r2SCAN+U+rVV10 gives MnFeCl4 [C2/m] a magnetization of 0.088 T.
r2SCAN meta-GGA predicts that SbO(SO4) [P-1] has a C24 of -7.3 GPa, a C25 of -12.0 GPa, a C26 of 27.5 GPa, a C34 of 19.0 GPa, a C35 of 38.6 GPa and a C36 of 29.9 GPa.
r2SCAN meta-GGA gives MgV2Rh3Sb3 [Cc] a nearest-neighbour V–Rh distance of 2.49 Å, a nearest-neighbour Rh–Sb distance of 2.56 Å and a nearest-neighbour Mg–Rh distance of 2.73 Å.
r2SCAN meta-GGA predicts that Zr4CoAl [I422] has an optical reflectivity R at 450 nm of 56 %, an optical reflectivity R at 550 nm of 57 %, an optical reflectivity R at 633 nm of 59 % and an optical reflectivity R at 650 nm of 60 %.
r2SCAN meta-GGA gives Ti4NiZn [P4/mmm] an EFG tensor eigenvalue Vzz for Ni of -3.26 ×10²¹ V/m², an asymmetry parameter of the electric field gradient at Ni of 0.00, a Ni quadrupolar coupling magnitude of 12.8 MHz, a highest ν_NQR(Ni) of 6.38 MHz, an EFG tensor eigenvalue Vzz for Zn of -1.67 ×10²¹ V/m² and an asymmetry parameter of the electric field gradient at Zn of 0.00.
r2SCAN meta-GGA gives Y4AgZnAl2 [R-3m] an average Bader volume per Y atom of 17.6 Å3, an average Bader volume per Ag atom of 28.9 Å3, an average Bader volume per Zn atom of 26.3 Å3 and an average Bader volume per Al atom of 31.7 Å3.
r2SCAN+rVV10 gives K3Pu3SnS8 [R-3m] a net spin moment of 0.98 μ_B/atom.
r2SCAN + SOC gives InSnBr2F [P21/m] a spin-orbit-induced spin splitting in the valence band of 0.00 meV, a spin-splitting parameter α of the valence band of 0.00 eV Å, an energy separation of the spin-split conduction bands of 0.00 meV and a k-linear conduction-band spin-splitting coefficient of 0.00 eV Å.